MnTi2B2 in Cmmm, No. 65 was studied in DFT-PBEsol, where its lowest optical phonon at the zone centre (negative if imaginary) equals 229.9 cm⁻¹.
Within DFT-PBEsol, Ga6CdZn2W3 in Fmmm, No. 69 (remark: without LO-TO splitting) is found to have a highest zone-center phonon of 246 cm⁻¹.